Computed values

formation of [In(C4H4O5)(H2O)3]⁺ from [In(H2O)6]³⁺ and C4H4O5²⁻ in aqueous solution with release of 3 H2O, ligand, in any protonation state: L-malate; ωB97M-V/SMD//B3LYP-D4 with no outer waters (remark: this method missed its lab check; the method's mean absolute error on like measurements is 8.1 log units); log stability constant (log₁₀ K) at 25 °C: 19.6; standard reaction Gibbs energy at 25 °C: -111.8 kJ mol⁻¹
the reaction BCl3* → BCl2* + Cl* on Rh(211); rev-vdW-DF2 (remark: this method missed its lab check); barrier height from the adsorbed reactant to the transition state: 0.06 eV; transition-state level on the energy profile, with the gas-phase reactant as zero: -1.73 eV